DFT results

We ran PBEsol on HSE06 geometries on a substitutional Zn atom neighboring a substitutional Zn atom in Si (charge +1, spin 1/2, about C2h symmetry, nucleus: Si with 4 Si at 2.33 to 2.36 Å, 3.81 Å from the atom with the most spin, mean of 4 alike) (remark: probably depends on the cell's size; sensitive to the k-mesh) and found that its local spin population from Voronoi analysis is 0.011 electrons.
We ran HSE06 on a substitutional Zr impurity at the Si site in beta-Si3N4 [P6_3/m] (charge -1, spin 1/2, about Cs symmetry, nucleus: Si with 4 N at 1.67 to 1.74 Å, 3.25 Å from the atom with the most spin) and found that its local spin population from Voronoi analysis is 0.005 electrons, its N_s↑ − N_s↓ in the atom's PAW sphere is 0.002 electrons and its p-projected spin magnetization within the atom's PAW sphere is 0.003 electrons.
We ran DD-PBE0 on HSE06 geometries on a substitutional Fe impurity at the Si site in 4H-SiC [P6_3mc] (4H polytype, charge -2, spin 2, on the hexagonal site of Si, about Cs symmetry, nucleus: Si with 4 C at 1.82 to 1.91 Å, 3.07 Å from the atom with the most spin, mean of 2 alike, the higher in isotropic coupling's size of 2 such) (remark: sensitive to the k-mesh) and found that its local spin population from Voronoi analysis is 0.014 electrons.
When a substitutional Ru impurity at the Hf site in monoclinic HfO2 (charge -3, spin 1/2, about C1 symmetry, nucleus: Ru with 4 O at 2.02 to 2.13 Å and 1 Hf at 2.67 Å, part of the defect and with the most spin) is calculated with DD-PBE0 on HSE06 geometries (remark: this charge is never the stable one), the local spin population from Voronoi analysis is 0.936 electrons.
We ran DD-PBE0 on HSE06 geometries on a F interstitial neighboring a vacancy on the Ge sublattice in zinc blende SiGe (an ordered alloy, charge -2, spin 1/2, about Cs symmetry, nucleus: Ge with 4 Si at 2.40 to 2.43 Å, 4.13 Å from the atom with the most spin, mean of 2 alike) and found that its local spin population from Voronoi analysis is 0.025 electrons.
When Sn on Si's site next to interstitial F in α-quartz SiO2 [P3221] (charge 0, spin 1/2, about C1 symmetry, nucleus: Sn with 4 O at 1.90 to 2.07 Å and 1 F at 2.02 Å, part of the defect, 2.07 Å from the atom with the most spin) is calculated with r2SCAN on HSE06 geometries (remark: HSE06, which gave the structure, may spread the hole too far), the local spin population from Voronoi analysis is -0.009 electrons.
We ran DD-PBE0 on HSE06 geometries on a substitutional Fe impurity at the Si site in sinoite (Si2N2O) (charge -1, spin 5/2, about C1 symmetry, nucleus: Fe with 1 O at 1.82 Å and 3 N at 1.89 to 1.91 Å, part of the defect and with the most spin) and found that its local spin population from Voronoi analysis is 4.213 electrons.
We ran DD-PBE0 on HSE06 geometries on a substitutional Cu impurity at the Hf site in HfZrO4 [Pc] (polar orthorhombic phase, Hf and Zr in alternate (001) planes, charge 0, spin 3/2, about C1 symmetry, nucleus: Cu with 6 O at 1.96 to 2.17 Å, part of the defect and with the most spin) (remark: a lower, rearranged state exists) and found that its local spin population from Voronoi analysis is 1.003 electrons.
We ran r2SCAN on HSE06 geometries on a vacancy on the La sublattice in A-La2O3 (charge -2, spin 1/2, about Cs symmetry, nucleus: La with 8 O at 2.34 to 2.88 Å, 2.75 Å from the atom with the most spin) (remark: this charge is never the stable one; the state is in doubt) and found that its local spin population from Voronoi analysis is -0.007 electrons.
When the vacancy neighboring a substitutional O atom in C [Fd-3m] (charge -1, spin 3/2, about Cs symmetry, nucleus: C with 4 C at 1.53 to 1.55 Å, 6.6 Å from the atom with the most spin) is calculated with r2SCAN on HSE06 geometries (remark: the ground state is unsure), the local spin population from Voronoi analysis is 0.031 electrons.
We ran HSE06 on a vacancy on the Si sublattice neighboring a vacancy on the O sublattice in hafnon (HfSiO4) (charge -1, spin 1/2, about C1 symmetry, nucleus: Si with 4 O at 1.62 to 1.63 Å, 3.74 Å from the atom with the most spin) (remark: this charge is never the stable one) and found that its local spin population from Voronoi analysis is 0.010 electrons, its N_s↑ − N_s↓ in the atom's PAW sphere is 0.003 electrons, its p-projected spin magnetization within the atom's PAW sphere is 0.006 electrons and its atomic d spin population ρ_d (PAW sphere) is 0.003 electrons.
We ran DD-PBE0 on HSE06 geometries on Cr on Ga's site in beta-Ga2O3 [C2/m] (charge 0, spin 3/2, on the Ga site with 6 O at a mean 2.00 Å, about Cs symmetry, nucleus: Cr with 6 O at 1.96 to 2.04 Å, part of the defect and with the most spin) and found that its local spin population from Voronoi analysis is 2.859 electrons.